Compound, System, Functional, Remark, Result
"methylated a-SiO2 representing SiOCH, with surface densities of 2.8 nm⁻² for Si-CH3 and 1.4 nm⁻² for OH", "reaction Ru(dmbd)(CO)3 → Ru(dmbd)(CO)2* + CO (Ru(dmbd)(CO)3 = tricarbonyl(2,3-dimethylbutadiene)ruthenium), 1.45 nm² cell", r²SCAN+rVV10, this method missed its lab check on barriers; one patch of a glass that a learned potential made; the slab may have a lower form, ΔE‡ (from the adsorbed state) 1.62 eV; TS energy relative to separated reactants 0.94 eV
2×1-reconstructed Si(001) with all other surface sites terminated by Cl, "reaction Ge2H6(g) → Ge2H5* + H* (dissociative adsorption) at the two atoms of one dimer (bare Si and bare Si), 2.36 nm² cell", rev-vdW-DF2//r²SCAN+rVV10, r2SCAN+rVV10 missed its lab check on barriers, transition-state energy above the adsorbed reactants 0.30 eV; ETS relative to the separated reactants -0.49 eV; Ea (reverse) 2.05 eV
(100)-(2×1) Si0.5Ge0.5 with one H on each dimer atom, "etch step (*Si)2GeF2 + HF(g) → (*Si)GeF3 + *SiH (HF breaking the Ge-Si back bond; once the site has reacted with 1 HF), at a site where one Ge atom starts bonded to F at 1.74, F at 1.76, Si at 2.39, Si at 2.39 Å, 1.22 nm² cell", RPBE//r²SCAN+rVV10, r2SCAN+rVV10 missed its lab check on barriers; one random arrangement of the alloy, "ΔE‡ relative to the adsorbed state 1.90 eV; TS energy relative to separated reactants 1.78 eV; Eb,rev 1.67 eV"
amorphous Si3N4 surface with 4.3 NH2 nm⁻² and 4.3 NH nm⁻², "reaction N-H* + Mo(C6H6)2 → N-Mo(C6H6)(C6H6·H)*, 1.16 nm² cell", rev-vdW-DF2//r²SCAN+rVV10, "r2SCAN+rVV10 missed its lab check on barriers; a lower path may exist; an approximate top, which may be no true saddle; its edge-sharing tetrahedra may be unusually reactive; one patch of a glass that a learned potential made; the slab has a lower form", ΔE‡ (from the adsorbed state) 1.81 eV
"2×1-reconstructed Ge(001), otherwise Cl-terminated", "reaction PH3(g) → PH2* + H* (dissociative adsorption) at the two atoms of one dimer (bare Ge and bare Ge), 2.56 nm² cell", r²SCAN+rVV10, this method missed its lab check on barriers, transition-state energy relative to the adsorbed state 1.02 eV; transition state energy with respect to the isolated reactants -0.48 eV; energy barrier of the reverse step 1.29 eV